SnSiO4 [P2, monoclinic], -2.4% biaxial strain in the (100) plane | vdW-DF-cx | electron effective mass: 0.44 m_e
TiIrO4 [Pmmm], +2% uniaxial strain along [010] | GGA-PBE | volume: 11 Å³/atom